{"formula": "magnesium(0001)/orthorhombic perovskite-type lanthanum scandate (001)", "xc": "r²SCAN+rVV10 with HSE06 band edges", "Φ_Bn [eV]": 1.42}
{"formula": "a-Al0.5La0.5O0.91N0.39/gallium nitride heterojunction", "xc": "r²SCAN with hybrid band edges", "remark": "a learned potential made the glass", "valence band offset E_v(GaN) − E_v(Al0.5La0.5O0.91N0.39) [eV]": -0.426}
{"formula": "orthorhombic strontium hafnate (001)/cubic FeCo(110) interface", "xc": "r²SCAN+rVV10", "remark": "this method missed its lab check", "out-of-plane electronic dielectric constant of the film": 4.13}
{"formula": "tetragonal lanthanum oxybromide (001)/hexagonal tungsten mononitride (10-10) interface", "xc": "r²SCAN+rVV10", "remark": "this method missed its lab check", "static dielectric constant ε_⊥ of the film perpendicular to its plane": 11.1}
{"formula": "orthorhombic Ag2GeS3(100)/rhombohedral barium hexafluorotitanate (11-20) heterostructure", "xc": "r²SCAN+rVV10 with HSE06 band edges", "valence band offset E_v(Ag2GeS3) − E_v(BaTiF6) [eV]": 4.52, "conduction band offset E_c(Ag2GeS3) − E_c(BaTiF6) [eV]": -0.50}
{"formula": "1L gallium(II) sulfide on a rhenium(0001) electrode", "xc": "r²SCAN+rVV10 with HSE06 band edges", "remark": "this method failed a lab check: a barrier's change between two contacts, against spectra", "Φ_Bn [eV]": 0.755, "Φ_Bp [eV]": 2.52}
{"formula": "Nb(110) on ZrO2(−111) (baddeleyite structure)", "xc": "r²SCAN+rVV10", "equilibrium interfacial distance d_0 [Å]": 1.48}
{"formula": "a-Zr0.9Sn0.1O2/4H-SiC heterojunction", "xc": "r²SCAN with hybrid band edges", "remark": "a learned potential made the glass; this method failed a lab check: barrier for electrons", "conduction band offset E_c(Zr0.9Sn0.1O2) − E_c(4H-SiC) [eV]": 0.301}
{"formula": "HfZn2 on ZnSe(110)", "xc": "DFT-r2SCAN", "interfacial energy [J m⁻²]": 1.13}
{"formula": "P-6m2 GaSe(0001) on Fm-3m CeO2(111)", "xc": "r²SCAN+rVV10", "W_sep [J m⁻²]": 0.46, "shortest interfacial contact distance [Å]": 3.36, "potential step due to the interface dipole [eV]": -0.44}
{"formula": "a-Al2O3–Re3Ru interface", "xc": "DFT-r2SCAN", "remark": "a learned potential made the glass; this method failed a lab check: effective work function on HfO₂", "eWF [eV]": 4.267}
{"formula": "a-ZrO2–crystalline HfMoC2 interface, with 7 O/nm² at the interface", "xc": "r²SCAN with HSE06 band edges", "remark": "a learned potential made the glass; doubtful", "Φ_Bp [eV]": 3.889}